First-principles data

## Al6PAs2Sb3 (P3m1), +1.5% equibiaxial strain in (0001)
r²SCAN results
lattice parameter a: 4.218 angstrom
c: 20.47 angstrom
crystallographic density D_x: 3.729 g/cm^3
nearest-neighbor distance averaged over all atoms: 2.520 angstrom
minimum first-shell distance around As: 2.473 angstrom
distance from arsenic to the furthest atom in its first coordination sphere: 2.550 angstrom

## LaCu2Si2 (Fmmm)
PBEsol results
lattice parameter a: 5.809 angstrom
lattice constant b: 5.828 angstrom
c: 9.806 angstrom
crystallographic density D_x: 6.445 g/cm^3
nearest-neighbor distance averaged over all atoms: 2.551 angstrom
average distance between La and its 16 nearest neighbours: 3.176 angstrom

## Ca2Pt5AuAl4 (Cmmm)
PBEsol results
lattice parameter a: 5.557 angstrom
lattice constant b: 9.682 angstrom
c: 7.882 angstrom
crystallographic density D_x: 10.65 g/cm^3
nearest-neighbor distance averaged over all atoms: 2.639 angstrom
minimum first-shell distance around Au: 2.593 angstrom

## NaCdIrH6 (F-43m), P = 5 GPa
HSE06 results
lattice parameter a: 6.791 angstrom
crystallographic density D_x: 7.076 g/cm^3
nearest-neighbor distance averaged over all atoms: 1.820 angstrom
minimum first-shell distance around Cd: 2.401 angstrom
distance from cadmium to the furthest atom in its first coordination sphere: 2.401 angstrom
dilatation ΔV/V: -6.963 %

## B2PAs (P-4m2), P = 16 GPa
r²SCAN results
lattice parameter a: 3.199 angstrom
c: 4.529 angstrom
crystallographic density D_x: 4.569 g/cm^3
nearest-neighbor distance averaged over all atoms: 1.943 angstrom
minimum first-shell distance around As: 1.996 angstrom
distance from arsenic to the furthest atom in its first coordination sphere: 1.996 angstrom

## ordered Ge0.25Si0.75 (P3m1), +1.2% equibiaxial strain in (0001)
r²SCAN results
lattice parameter a: 3.912 angstrom
c: 6.371 angstrom
crystallographic density D_x: 3.085 g/cm^3
nearest-neighbor distance averaged over all atoms: 2.382 angstrom
minimum first-shell distance around Ge: 2.402 angstrom
distance from germanium to the furthest atom in its first coordination sphere: 2.419 angstrom

## AgAl2S3I (Cm)
r²SCAN results
lattice parameter a: 12.82 angstrom
lattice constant b: 3.748 angstrom
c: 7.257 angstrom
crystallographic density D_x: 3.708 g/cm^3
nearest-neighbor distance averaged over all atoms: 2.330 angstrom
β angle of the conventional unit cell: 98.69 °

## MgCd2S3 (P-3m1), -1.5% equibiaxial strain in (0001)
r²SCAN results
lattice parameter a: 3.744 angstrom
c: 9.436 angstrom
crystallographic density D_x: 5.007 g/cm^3
nearest-neighbor distance averaged over all atoms: 2.655 angstrom
minimum first-shell distance around Mg: 2.610 angstrom
distance from magnesium to the furthest atom in its first coordination sphere: 2.610 angstrom